With r2SCAN meta-GGA, we obtain for the strontium zinc niobate(10-11) surface in P-3m1, no. 164 (terminated by a half-occupied layer of ZnO2 over SrO, from the bulk band edges) an electron affinity of 2.58 eV.
Calculations on the Au4Ga3(001) surface in I4/mmm, no. 139 (terminated by Ga over Au) with r2SCAN meta-GGA yield an outer atoms move out from slab middle (Ga) of 0.08 Å.
Calculations on the (100) surface of BeCdSi2As4 in I-4 (ending in 2 As over BeCdSi2) with r2SCAN meta-GGA yield a filled surface states above valence top of 0.12 eV and a tensile surface stress averaged over directions of 1.3 N/m.
Calculations on the TbBi2O4Br(102) surface in P4/mmm, no. 123 (terminated by O over O and Bi, from the bulk band edges) with r2SCAN meta-GGA (remark: 4f levels left out) yield an ionization energy of 5.96 eV.